wurtzite aluminum nitride, Sr_Al defect, charge +1, spin 1, about Cs symmetry, nucleus: Al with 4 N at 1.87 to 1.90 Å, 4.51 Å from the atom with the most spin, mean of 2 alike | DD-PBE0 on HSE06 geometries | e²qQ/h of ²⁷Al: -2.68 MHz | spin density integrated over the atom's Voronoi cell: 0.005 electrons
alpha-Al2O3 (R-3c), Mn on Al's site, charge -1, spin 5/2, about C3 symmetry, nucleus: Al with 6 O at 1.81 to 1.98 Å, 3.63 Å from the atom with the most spin, mean of 3 alike | PBEsol on HSE06 geometries | e²qQ/h of ²⁷Al: -4.00 MHz | spin density integrated over the atom's Voronoi cell: 0.003 electrons